{"formula": "Ge(100)-(2×1), with one H on each dimer atom", "case": "etch step (*Ge)2(*GeH)GeBr + HBr(g) → (*Ge)2GeBr2 + *GeH2 (HBr breaking the Ge-Ge dimer bond), 1.28 nm² cell", "xc": "RPBE//r2SCAN+rVV10", "remark": "r2SCAN+rVV10 missed its lab check on barriers", "E(TS) − E(adsorbed reactants) [eV]": 1.46, "barrier height relative to the separated reactants [eV]": 1.51, "reverse activation energy [eV]": 0.84, "ΔE‡_overall (maximum of Ej − Ei with state j after state i) [eV]": 1.51}
{"formula": "4H-SiC", "sg": "P63mc", "case": "vanadium (V, which isn't a vacancy) on Si's site next to interstitial H, in its lowest form at each charge", "xc": "DD-r2SCAN", "remark": "not checked against measurements", "double donor level (2+/1+) above Ev [eV]": 0.78, "dε(+2/+1)/dP, referenced to the VBM [meV/GPa]": 4, "pressure derivative of the (+2/+1) level depth below the conduction-band minimum [meV/GPa]": -1}
{"formula": "Si(110):H, one H on each top Si atom, after substituting I for 2.4 H per nm²", "case": "reaction H(surface) + 1/2 I2(g) → I(surface) + 1/2 H2(g), surface unit cell of 1.25 nm²", "xc": "HSE06//r2SCAN+rVV10", "remark": "r2SCAN+rVV10 missed its lab check on metals", "mean reaction energy between zero coverage and this coverage [eV]": -0.69}
{"formula": "surface species SiI3N(C(CH3)(NCH3))(CH3) on mixed-terminated (Co/Si) CoSi2(110)", "xc": "detailed balance with unit sticking on r2SCAN+rVV10//rev-vdW-DF2", "remark": "the same calculation in rev-vdW-DF2 missed its lab check on binding energies; a lower, chelated state may have been missed; some starts fell apart, so it may be short-lived", "desorption rate constant at 200 °C, log10(k/s⁻¹)": 8.3, "desorption rate constant at 300 °C, log10(k/s⁻¹)": 10.5, "desorption rate constant at 400 °C, log10(k/s⁻¹)": 12.0}
{"formula": "amorphous indium gallium zinc oxide (In:Ga:Zn = 10:1:1 in atomic ratio) with interstitial hydrogen", "case": "sample #2, 177 atoms", "xc": "r2SCAN + transition-state theory", "remark": "a learned potential made the glass; the activation energy is too high, to judge by measurements", "log10 of the defect diffusion coefficient in cm²/s for charge state +1 at 100 °C": -18.2, "log10 of the defect diffusion coefficient in cm²/s for charge state +1 at 200 °C": -14.7, "log10 of the defect diffusion coefficient in cm²/s for charge state +1 at 300 °C": -12.4, "log10 of the defect diffusion coefficient in cm²/s for charge state +1 at 400 °C": -10.8}
{"formula": "α-cristobalite SiO2(101) at a hydroxyl coverage of 4.9 nm⁻² (one OH per silanol Si)", "case": "reaction Sn-O-H* + SiH3(NiPr2) → Sn-O-SiH3* + HNiPr2 (next cycle's ligand exchange; following O-H* + SnCl4 → O-SnCl3* + HCl and then O-SnCl3* + H2O → O-SnCl2(OH)* + HCl and then O-SnCl2(OH)* + H2O → O-SnCl(OH)2* + HCl and then O-SnCl(OH)2* + H2O → O-Sn(OH)3* + HCl; the grafted Sn is bonded to one O and one OH of the surface), 1.63 nm² surface cell", "xc": "HSE06-D3(BJ)//r2SCAN+rVV10 with a ωB97M-V cluster correction", "remark": "not checked against measurements; the starting surface has a lower form", "energy of adsorption of the unreacted species (exothermic taken as negative) [eV]": -0.80}
{"formula": "the reaction CH3CH(CH3)OH* → CH3CH(CH2)OH* + H* on Mo(110) precovered with 1.1 PhMe per nm²", "case": "1.75 nm² cell", "xc": "rev-vdW-DF2", "remark": "this method missed its lab check on clean surfaces' barriers", "forward activation barrier from the adsorbed reactant [eV]": 0.76}
{"formula": "Ru(0001), with a quarter layer of O in hcp hollows (2×2)", "case": "Cl atom (bonded to W; one of 2 alike) of intact adsorbed WOCl4, coverage 0.99 per nm²", "xc": "r2SCAN ΔSCF on r2SCAN+rVV10 geometries", "remark": "not checked against measurements; at best metastable, as a reacted form is lower", "Cl 2p3/2 BE shift (after adding the work function of the surface without adsorbates, reference: Cl attached to W in WOCl4 vapor) [eV]": -2.87, "Cl 2p3/2 BE shift, initial-state part (adsorbate-free surface WF added, reference: Cl bonded to W in gas-phase WOCl4) [eV]": -0.89, "Cl 2p3/2 BE shift due to final-state effects, referenced to Cl bound to W in WOCl4 vapor (WF of the adsorbate-free surface added to the BE) [eV]": -1.98}
{"formula": "alpha-quartz GeO2", "sg": "P3121", "case": "N on O's site next to N on O's site, charge +1, spin 1/2, about C1 symmetry, nucleus: O with 2 Ge at 1.73 to 1.75 Å, 2.72 Å from the atom with the most spin", "xc": "HSE06", "integrated p spin density inside the atomic PAW sphere [electrons]": 0.008}
{"formula": "amorphous InGaZnO4 with 6.9 OH per nm²", "case": "loss peak (mostly the antisymmetric C-H stretch of CH3 bonded to C) in the infrared difference spectrum (after less before, reacting groups only, field normal to the surface, 20 cm-1 line width) of the step O-H* + O-SiH2(NHtBu)* → (O)2SiH2* + tBuNH2 (earlier: SiH2(NHtBu)2 binds at O-H and loses NHtBu as tBuNH2), 1.2 nm² cell", "xc": "r2SCAN+rVV10", "remark": "such values missed their lab check in r2SCAN+rVV10; one small patch, and a learned potential made the glass; the product may have lower forms", "harmonic normal-mode frequency [cm-1]": 3064}
{"formula": "amorphous Ga-Zn oxide (Ga:Zn = 1:2)", "case": "Ga atom (bonded to 4 O; 1.76 Å from the defect) at an O vacancy (charge +2; the missing O was bonded to 1 Ga and 3 Zn; nearest metals Ga at 1.8 Å, Zn at 2.2 Å, Zn at 2.3 Å, Zn at 2.3 Å and Zn at 3.1 Å)", "xc": "LAK on r2SCAN geometries", "remark": "such values missed their lab check; a learned potential made the glass", "⁷¹Ga quadrupolar coupling constant C_Q [MHz]": 22.3}
{"formula": "wurtzite CdSe (P63mc) with an Br-for-Se substitution level of 1.39%, 2.4×10²⁰ per cm³", "case": "ordered doping with neutral centers, lattice parameters constrained to undoped r2SCAN+rVV10 values, excluding spin-orbit coupling", "xc": "TASK on r2SCAN geometries", "remark": "not checked against measurements", "number of conduction electrons per impurity atom": 1}